Task: estimate the r2SCAN result for a (101)-oriented slab of NiFe (slab thickness ca. 10 Å, Miller indices {111} in the underlying cubic lattice, Ru substitution at the outermost Fe positions).
Answer: E_vac − E_F 5.21 eV

Q: What does PBEsol give for MnFeP2 (space group Pmn2_1)?
A: The lattice parameter a is 2.948 Å, the lattice constant b is 5.178 Å and the lattice constant c is 5.774 Å.